Computed values

SevenNet-l3i5 (machine-learned potential) gives AgHg2BSe2S2 (Pmn21) a wavenumber of the lowest-lying optical phonon at the Brillouin zone centre (negative if imaginary) of 18.26 cm-1.